DFT results

tetragonal Sr<sub>2</sub>TeSe<sub>2</sub> (I4/mmm)
functional: SG4
ΔH<sub>f</sub>: -1.48 eV atom⁻¹

V5Ta3 (P4/mmm)
functional: TPSS
remark: doubtful: it includes the strain energy of another functional's geometry
ΔH<sub>f</sub>: 0.02 eV atom⁻¹

NbV5 (P-3m1)
functional: DFT-HSE06
remark: doubtful: it includes the strain energy of another functional's geometry
ΔH<sub>f</sub>: 0.04 eV atom⁻¹

tetragonal Al<sub>5</sub>Ni<sub>4</sub>Ti (P4/mmm)
functional: optB88-vdW
remark: doubtful: it includes the strain energy of another functional's geometry
ΔH<sub>f</sub>: -0.59 eV atom⁻¹

monoclinic Zn<sub>2</sub>Ni<sub>4</sub>Zr<sub>3</sub> (C2/m)
functional: AM05
remark: doubtful: it includes the strain energy of another functional's geometry
ΔH<sub>f</sub>: -0.36 eV atom⁻¹

orthorhombic MgTl<sub>2</sub>FCl<sub>3</sub> (Immm)
functional: vdW-DF2
ΔH<sub>f</sub>: -2.21 eV atom⁻¹

hexagonal Al<sub>2</sub>SrP<sub>2</sub> (P6<sub>3</sub>/mmc)
functional: LAK
ΔH<sub>f</sub>: -0.83 eV atom⁻¹

trigonal WTi<sub>3</sub>Se<sub>3</sub>Te<sub>5</sub> (P3m1)
functional: DFT-HSE06
remark: doubtful: it includes the strain energy of another functional's geometry
ΔH<sub>f</sub>: -0.72 eV atom⁻¹

Ti2FeN (R-3m)
functional: DFT-HSE06
ΔH<sub>f</sub>: -0.95 eV atom⁻¹

Sn2ZrS6, sheet
functional: DFT-r2SCAN
ΔH<sub>f</sub>: -0.90 eV atom⁻¹

hexagonal GdSH (P-6m2)
functional: DFT-r2SCAN
ΔH<sub>f</sub>: -1.74 eV atom⁻¹

trigonal Re<sub>2</sub>NbSe<sub>2</sub>Te<sub>4</sub> (P3m1)
functional: DFT-PBEsol
remark: doubtful: it includes the strain energy of another functional's geometry
ΔH<sub>f</sub>: -0.06 eV atom⁻¹